DFT results

| Formula | Space group | System | Theory | Remark | Result |
|---|---|---|---|---|---|
| 3C-SiC | F-43m | vacancy on Si's site, charge +2 | PBEsol (partly with r2SCAN force constants) + T-matrix | not checked against measurements; the defect's scattering is probably a little low; a charged defect's resonance can depend on the cell's size; the change in the bonds probably reaches beyond the atoms calculated; rough, as its electronic state depends on the k-points; a lower structure may have been missed; this charge state may not be the stable one; sensitive to a small gap between the defect's levels | frequency of the lowest phonon-scattering resonance, sharp or broad, determined from scattering phase shifts 10 THz |
| amorphous oxide of In and Zn in the atomic ratio 2:1 | - | In atom (bonded to 5 O at 2.13 to 2.28 Å), pristine structure from quench run 6 | DFT (r2SCAN) | such values missed their lab check, which had only other elements; a learned potential made the glass | QCC C_Q for In-115 111 MHz; η$_{Q}$ 0.60 |
| BAs | F-43m | Au on B's site at the B core of the 30° Shockley partial, Burgers vector 1/6⟨112⟩, line along ⟨110⟩, glide plane (111), core structure: glide set, with its core atoms paired along the line, one defect per 13.5 Å of line | HSE06 on r2SCAN geometries | not checked against measurements | equilibrium charge state q at the dislocation core for E$_{F}$ = E$_{VBM}$ + E$_{g}$/2 0.00 e; most stable charge state in the bulk with the Fermi level at mid-gap -1 e; (+1/0) transition level above the bulk valence band maximum for the defect at the dislocation core 0.21 eV; charge transition level ε(+1/0) in the bulk, relative to the VBM 0.21 eV; charge transition level ε(0/-1) in the bulk, relative to the VBM 0.70 eV; charge transition level ε(-1/-2) in the bulk, relative to the VBM 1.36 eV |
| aqueous reaction SiF$_{3}$-N(SiH$_{3}$)$_{2}$ + F⁻ (Si–N cleavage, SiN_x cluster model) | - | 1 M etchant, 2 more waters treated explicitly, associative channel | ωB97M-V/C-PCM//B3LYP-D4 | this method missed its lab check; the change with temperature is unreliable; ωB97M-V's Si-N barriers are far below those from measured etch rates | log10(k$_{Eyring}$/s⁻¹) per bond at 80 °C with 1 mol/L etchant 4.1 |
| α-cristobalite SiO2(101) with 4.9 single silanols per nm² | - | band of the antisymmetric deformation of CH3 bonded to O (2 modes per cell) at the reacting site after the step O-HfCl3* + MeOH → O-HfCl2(OMe)* + HCl (earlier: HfCl4 binds at O-H and loses Cl as HCl), 1.6 nm² cell | rev-vdW-DF2 | such values missed their lab check in r2SCAN+rVV10; the product may have lower forms | harmonic freq. (intensity-weighted avg.) 1441 cm-1 |
| Si dangling bond backed by two O and one Si near the SiO$_{2}$/Si(111) interface | - | 1.4 Å into the amorphous SiO2 from interface 1, total charge 0, reaction: Si-H → H in one of that atom's back bonds | HSE06 + transition-state theory with a kT/h prefactor | one path at one site in one model; the bonds that change differ from those named; this method missed its lab check | common logarithm of the forward rate coefficient in s⁻¹, with zero-point correction, at 125 °C -21.0; common logarithm of the forward rate coefficient in s⁻¹, with zero-point correction, at 400 °C -6.9; decadic logarithm of the ZPVE-corrected rate constant of the reverse reaction in s⁻¹ at 125 °C 3.7; decadic logarithm of the ZPVE-corrected rate constant of the reverse reaction in s⁻¹ at 400 °C 7.7 |
| amorphous InGaZnO_x (In/Ga/Zn molar ratio 1/3/6) | - | Zn atom (bonded to 4 O; 3.99 Å from the defect) at interstitial H (charge +1; as a hydroxyl; nearest metals Ga at 2.4 Å, Ga at 2.5 Å, Zn at 2.6 Å, Zn at 2.7 Å and Ga at 2.9 Å) | DFT (r2SCAN) | not checked against measurements; a learned potential made the glass; without the cell's charged background, about 0.2 eV higher per unit of positive charge; with the core hole its sign may differ | initial-state Zn 1s core-level shift (CLS) from the mean Zn binding energy in the defect-free film 0.12 eV; initial-state Zn 1s core-level binding energy shift relative to the same atom in the defect-free structure 0.17 eV |
| Tl-doped Si$_{3}$Ge (P-4m2, 2.08% of Si sites substituted, 7.5×10²⁰ cm⁻³) | - | chemically ordered alloy, supercell of neutral dopants, mm2 dopant site with 2 Si and 2 Ge nearest neighbors, lattice constants from undoped r2SCAN, SOC not included | HSE06 on r2SCAN geometries | this method missed its lab check; another form is close in energy, and other methods may prefer it | calculated energy gap change due to doping, between the band edges of host character -0.190 eV |